Calculated properties

When the point defect N_O (site 2 of 2) in a sheet of molybdenum dichloride dioxide (MoO2Cl2) (1 out of 8) is calculated with HSE06, the lattice parameter a is 3.954 Å, the b-axis length is 7.808 Å, the thickness d from the bottommost to the topmost atom is 4.502 Å, the mean separation between the doped site and its nearest neighbour (NN) is 1.758 Å and the change in the in-plane area per atom is -0.317 %.
We ran GGA-PBEsol on the point defect Cu_Pd in Co2 Pd1 (space group I4/mmm) (20% Cu doping) and found that its lattice parameter a is 2.572 Å, its cell length c is 10.59 Å, its mean distance between the dopant and its 12 nearest neighbours is 2.582 Å and its relative variation of the volume per atom is -1.978 %.